When the reaction Al(NMe2)2* + F* + Ga(NMe2)3(g) → Al(NMe2)3* + GaF(NMe2)2(g) at a top Al atom (originally bonded to 3 O and 3 F) on fluorinated alpha-Al2O3(0001), 15.3 F/nm² (simulation cell with a 1.37 nm² cross-section parallel to the surface) is calculated with ωB97M-V//r2SCAN+rVV10 (remark: not checked against measurements; a state may be metastable; the last uptake includes an O atom's return to its site), the reaction energy of the ligand's uptake is 1.39 eV. We ran r2SCAN+rVV10 on the reaction La* + HCOOH(g) → La(HCOO)* + H* (on O) at a top La atom (originally bonded to 6 O) on pristine hexagonal La2O3(0001) (simulation cell with a 1.20 nm² cross-section parallel to the surface) (remark: not checked against measurements) and found that its reaction energy of the ligand's uptake is -1.96 eV. When the reaction InCl3(py)* + pyridine(g) → InCl3(py)2* (py = pyridine) at a top In atom (originally bonded to 5 O) on adsorbate-free In2O3(111) (bixbyite) (simulation cell with a 1.78 nm² cross-section parallel to the surface) is calculated with ωB97M-V//r2SCAN+rVV10 (remark: not checked against measurements; a state may be metastable), the reaction energy of the ligand's uptake is -1.22 eV. When the reaction Li* + F* + SiI4(g) → LiI* + SiFI3(g) at a top Li atom (originally bonded to 5 F) on LiF (100) (simulation cell with a 1.18 nm² cross-section parallel to the surface) is calculated with ωB97M-V//r2SCAN+rVV10 (remark: not checked against measurements), the reaction energy of the ligand's uptake is -0.16 eV. When the reaction Sn* + F* + Hhfac(g) → Sn(hfac)* + HF(g) at a top Sn atom (originally bonded to 6 F) on SnF4(001) (1.65 nm² cell) is calculated with ωB97M-V//r2SCAN+rVV10 (remark: not checked against measurements), the reaction energy of the ligand's uptake is -0.04 eV. When the reaction Ni(CNCH3)* + CNCH3(g) → Ni(CNCH3)2* at a top Ni atom (originally bonded to 5 Cl) on NiCl2 (10-14) (simulation cell with a 1.44 nm² cross-section parallel to the surface) is calculated with r2SCAN+rVV10 (remark: not checked against measurements), the reaction energy of the ligand's uptake is -0.76 eV. We ran rev-vdW-DF2//r2SCAN+rVV10 on the reaction Al(C2H5)2* + F* + Zn(C2H5)2(g) → Al(C2H5)3* + ZnF(C2H5)(g) at the added Al atom (originally bonded to 5 F) on α-AlF3(01-12) with a single AlF3 ad-unit (simulation cell with a 1.92 nm² cross-section parallel to the surface) (remark: not checked against measurements; a state may be metastable) and found that its reaction energy of the ligand's uptake is 1.58 eV. We ran r2SCAN+rVV10 on the reaction Zr* + CO(g) → Zr(CO)* at a top Zr atom (originally bonded to 6 F) on (-111) crystal plane of beta-phase ZrF4, as a surface (simulation cell with a 1.80 nm² cross-section parallel to the surface) (remark: not checked against measurements) and found that its reaction energy of the ligand's uptake is -0.27 eV. When the reaction Zn* + NH3(g) → Zn(NH3)* at a top Zn atom (originally bonded to 4 F and 1 O) on fluorinated wurtzite ZnO(10-10), with 11.9 F per nm² (1.34 nm² cell) is calculated with rev-vdW-DF2//r2SCAN+rVV10 (remark: not checked against measurements; the surface is metastable, as it has a lower form), the reaction energy of the ligand's uptake is -0.97 eV. We ran HSE06-D3(BJ)//r2SCAN+rVV10 on the reaction Co(OCH3)* + Cl* + CH3OH(g) → Co(OCH3)2* + HCl(g) at a top Co atom (originally bonded to 5 Cl) on CoCl2 (10-14) (simulation cell with a 1.49 nm² cross-section parallel to the surface) (remark: not checked against measurements) and found that its reaction energy of the ligand's uptake is 0.52 eV. When the reaction Ga* + F* + Al(CH3)3(g) → Ga(CH3)* + AlF(CH3)2(g) at a top Ga atom (originally bonded to 5 F) on fivefold site of GaF3(01-12) (simulation cell with a 2.01 nm² cross-section parallel to the surface) is calculated with HSE06-D3(BJ)//r2SCAN+rVV10 (remark: not checked against measurements; a state may be metastable), the reaction energy of the ligand's uptake is -0.50 eV. We ran ωB97M-V//r2SCAN+rVV10 on the reaction Hf(acac)3* + Hacac(g) → Hf(acac)4* + H* (on O) at a top Hf atom (originally bonded to 6 O) on bare m-HfO2(-111) surface (simulation cell with a 1.31 nm² cross-section parallel to the surface) (remark: not checked against measurements; a state may be metastable; crowded by its periodic images) and found that its reaction energy of the ligand's uptake is -0.88 eV.